1. gaseous GeFI2, name: fluorodiiodogermyl radical: ωB97X-D3(BJ) germanium–fluorine distance 1.742 Å, distance from the germanium centre to a ligand iodine atom 2.491 Å, angle subtended at Ge by F and I 106 degrees, θ_I-Ge-I 112 degrees
2. gaseous GeF(OH)3⁻, doublet, anion of: fluorotrihydroxygermane: ωB97X-D3(BJ) germanium–fluorine distance 1.946 Å, minimum Ge–O distance between central atom and ligand 1.817 Å, longest center-to-ligand Ge–O distance 1.871 Å, smallest angle between Ge–F and Ge–O bonds at the same Ge atom 89 degrees, θ_max(F–Ge–O) 172 degrees, narrowest O–Ge–O angle 93 degrees
3. gaseous GeFCl, name: chlorofluorogermylene: ωB97X-D3(BJ) germanium–fluorine distance 1.750 Å, germanium–chlorine distance 2.172 Å, angle subtended at Ge by Cl and F 98 degrees
4. intermediate in the aqueous cleavage of the Ge-F bond of Ge(OH)3-F by OH⁻, 3 further explicit waters, etchant at 1 mol/L, associative path; at this point: adduct: B3LYP-D4/C-PCM Ge–F distance to the leaving group 1.903 Å